Calculated properties

compound & case & theory & remark & reactant adsorption energy (negative if bound) [eV] & product energy minus the sum of the isolated reactant energies [eV] \\
\hline
Si(110), with one H on each top Si atom & etch step (*Si)(*SiH)2SiH + HCl(g) → (*Si)(*SiH)SiHCl + *SiH2 (HCl breaking the Si-Si chain bond), 1.25 nm² cell & rev-vdW-DF2//r²SCAN+rVV10 & not checked against measurements & -0.15 & 0.13 \\